Simulation summary

With M06-SX, we obtain for trigonal Hf2ZrSeTe5 (space group P3m1, no. 156) a density of states within about 0.4 eV of the Fermi level of 0.123 states/eV per atom.

Calculations on an Al-for-Ti substitution (3-fold site) in hexagonal Ti2MoC2Si (space group P63mc, no. 186) (1 in every 16 substituted) with DFT-HSE06 yield a density of states within about 0.4 eV of the Fermi level of 0.237 states/eV per atom.